Formula	System	Functional	Remark	Result
pristine C54 TiSi2(001)	Ga atom (bonded to 3 C, and to Si and Ti of the surface) of intact adsorbed GaEt3, coverage 0.64 per nm²	r2SCAN ΔSCF on r2SCAN+rVV10 geometries	its lab check passed, but had no case like this; the thin slab distorts; the surface is metastable, as it has a lower form; its calibration, in a metal, may not carry over; at best metastable, as a reacted form is lower	Fermi-referenced Ga 2p3/2 XPS binding energy calibrated to a single measured peak 1116.15 eV
amorphous InGaZnO4 with 6.9 OH per nm²	surface Ga atom (bonded to 4 O, and to N of the adsorbate; 1.1 Å below the adsorbate-free surface's top heavy atom) beside the adsorbed product of the step O-In(NMe2)2* + H2O → O-In(NMe2)(OH)* + HNMe2 (earlier: In(NMe2)3 monomer binds at O-H and loses NMe2 as HNMe2), coverage 0.86 per nm²	HSE06 ΔSCF on r2SCAN+rVV10 geometries	its lab check passed, but had no case like this; one small patch, and a learned potential made the glass; the surface is metastable, as it has a lower form; its calibration, in a metal, may not carry over; the product may have lower forms	Ga 2p3/2 core-level binding energy (CLBE, from the surface's pre-adsorption vacuum level, aligned to one measured peak) 1122.00 eV
α-cristobalite SiO2(101) with 4.9 single silanols per nm²	Ga atom (bonded to O of the surface) of reacted GaMe (split into GaHO (with OH from the slab, with no bond to the surface) and CH3 (on Si)), coverage 0.61 per nm²	PBEsol ΔSCF on r2SCAN+rVV10 geometries	its lab check passed, but had no case like this; its calibration, in a metal, may not carry over; other products may be lower	Ga 2p3/2 core-level binding energy (CLBE, from the surface's pre-adsorption vacuum level, aligned to one measured peak) 1123.86 eV
a-HfO2 functionalized with OH at 6.7 groups/nm²	Ga atom (bonded to 3 C, and to O of the surface) of intact adsorbed GaMe3, coverage 0.84 per nm²	PBEsol ΔSCF on r2SCAN+rVV10 geometries	its lab check passed, but had no case like this; one small patch, and a learned potential made the glass; its calibration, in a metal, may not carry over	Ga 2p3/2 core-level binding energy (CLBE, from the surface's pre-adsorption vacuum level, aligned to one measured peak) 1120.36 eV
gaseous gallium monochloride (GaCl)	Ga atom (bonded to Cl), isolated molecule	HSE06 ΔSCF on r2SCAN+rVV10 geometries	its lab check passed, but lacked some of these elements; its calibration, in a metal, may not carry over	EB(Ga 2p3/2) (E_vac = 0, calibrated to one experimental line) 1125.44 eV
clean Ir(111) surface	Ga atom (in C2H6Ga; bonded to 2 C, and to 3 Ir of the surface) of the adsorbed product of the step GaMe3 → GaMe2* + Me*, coverage 0.98 per nm²	RPBE ΔSCF on r2SCAN+rVV10 geometries	its lab check passed, but had no case like this; its calibration, in a metal, may not carry over; the product may have lower forms	Fermi-referenced Ga 2p3/2 XPS binding energy calibrated to a single measured peak 1115.91 eV
bare, unpassivated (110) GaAs	surface Ga atom (bonded to 3 As, and to O of the adsorbate; 0.5 Å below the adsorbate-free surface's top heavy atom; one of 2 alike) beside reacted O3 (split into O2 (on As and Ga) and O (on Ga)), coverage 0.74 per nm²	r2SCAN ΔSCF on r2SCAN+rVV10 geometries	its lab check passed, but had no case like this; its calibration, in a metal, may not carry over; other products may be lower	Ga 2p3/2 core-level binding energy (CLBE, from the surface's pre-adsorption vacuum level, aligned to one measured peak) 1122.01 eV
bare NiAl(110)	Ga atom (in C4H10Ga; bonded to 2 C, and to 2 Ni and Al of the surface) of reacted GaEt3 (split into C4H10Ga (on Al and Ni) and C2H5 (on Al and Ni)), coverage 1.08 per nm²	RPBE ΔSCF on r2SCAN+rVV10 geometries	its lab check passed, but had no case like this; its calibration, in a metal, may not carry over; other products may be lower	Fermi-referenced Ga 2p3/2 XPS binding energy calibrated to a single measured peak 1116.06 eV
bare, unpassivated (10-10) GaN	surface Ga atom (bonded to 3 N, and to N of the adsorbate; level with the adsorbate-free surface's top heavy atom; Ga-N 1.92 to 1.95 Å, Ga-adsorbate N 2.02 Å; one of 2 alike) beside the adsorbed product of the step Hf(NMe2)4 → Hf(NMe2)3* + NMe2*, coverage 1.01 per nm²	PBEsol ΔSCF on r2SCAN+rVV10 geometries	its lab check passed, but had no case like this; its calibration, in a metal, may not carry over; the product may have lower forms	Ga 2p3/2 core-level binding energy (CLBE, from the surface's pre-adsorption vacuum level, aligned to one measured peak) 1121.95 eV
a-Al2O3 functionalized with OH at 7.2 groups/nm²	Ga atom (bonded to 3 C, and to O of the surface) of intact adsorbed GaMe3, coverage 0.90 per nm²	r2SCAN ΔSCF on r2SCAN+rVV10 geometries	its lab check passed, but had no case like this; one small patch, and a learned potential made the glass; the surface is metastable, as it has a lower form; its calibration, in a metal, may not carry over; a bond of the surface opens	Ga 2p3/2 core-level binding energy (CLBE, from the surface's pre-adsorption vacuum level, aligned to one measured peak) 1120.95 eV
bare, unpassivated (100) TiN	Ga atom (bonded to 3 C, and to N of the surface) of intact adsorbed GaEt3, coverage 0.86 per nm²	PBEsol ΔSCF on r2SCAN+rVV10 geometries	its lab check passed, but had no case like this; its calibration, in a metal, may not carry over; the hole is probably overscreened in this small cell	Fermi-referenced Ga 2p3/2 XPS binding energy calibrated to a single measured peak 1117.09 eV
bare β-Ga2O3(010)	surface Ga atom (bonded to 3 O, and to O of the adsorbate; 0.1 Å above the adsorbate-free surface's top heavy atom) beside reacted acetylacetone (enol) (split into C5H7O2 (on Ga) and H (on O)), coverage 0.73 per nm²	r2SCAN ΔSCF on r2SCAN+rVV10 geometries	its lab check passed, but had no case like this; the surface is metastable, as it has a lower form; its calibration, in a metal, may not carry over; other products may be lower	Ga 2p3/2 core-level binding energy (CLBE, from the surface's pre-adsorption vacuum level, aligned to one measured peak) 1123.82 eV
Ru(0001) slab with an ordered (2×2) overlayer of O adatoms in threefold hcp positions (¼ monolayer)	Ga atom (in CH3Ga; bonded to C, and to 3 Ru of the surface) of reacted GaMe3 (split into CH3Ga (on Ru) and 2 × CH3 (on Ru)), coverage 0.99 per nm²	RPBE ΔSCF on r2SCAN+rVV10 geometries	its lab check passed, but had no case like this; its calibration, in a metal, may not carry over; other products may be lower	Fermi-referenced Ga 2p3/2 XPS binding energy calibrated to a single measured peak 1116.23 eV
gaseous gallium trifluoride (GaF3)	Ga atom (bonded to 3 F), isolated molecule	RPBE ΔSCF on r2SCAN+rVV10 geometries	its lab check passed, but lacked some of these elements; its calibration, in a metal, may not carry over	EB(Ga 2p3/2) (E_vac = 0, calibrated to one experimental line) 1126.77 eV
0.5 ML O(3-fold hollow)/Mo(110)-(2×1)	Ga atom (bonded to 3 C, and to O of the surface) of intact adsorbed GaMe3, coverage 0.89 per nm²	RPBE ΔSCF on r2SCAN+rVV10 geometries	its lab check passed, but had no case like this; its calibration, in a metal, may not carry over; at best metastable, as a reacted form is lower	Fermi-referenced Ga 2p3/2 XPS binding energy calibrated to a single measured peak 1116.54 eV
AlN(0001), with NH2 on three in four of the top Al atoms and NH3 on the rest	Ga atom (bonded to 3 C, and to N of the surface) of intact adsorbed GaMe3, coverage 1.00 per nm²	r2SCAN ΔSCF on r2SCAN+rVV10 geometries	its lab check passed, but had no case like this; the slab has an unscreened polarization field; the slab's own field lowers the top's lines by roughly 0.55 eV against the substrate's; its calibration, in a metal, may not carry over	Ga 2p3/2 core-level binding energy (CLBE, from the surface's pre-adsorption vacuum level, aligned to one measured peak) 1120.43 eV